First-principles data

[DFT (PBE)] SmMnS2Br [Pnma]: unit-cell parameter a = 8.910 Å, lattice parameter b = 3.949 Å, c lattice constant = 12.78 Å